Calculated properties

1. an O vacancy with added 2 H near the interface of SiO2 on the polar faces of GaN, 1.4 Å into the amorphous SiO2 from interface 2, the N face, (000-1), of GaN against SiO2: r2SCAN meta-GGA (remark: one site in one model; includes a wider rearrangement of the stack; the same calculation in HSE06 missed its lab check) thermodynamic charge transition level ε(+2/0) referenced to the GaN valence band maximum 1.77 eV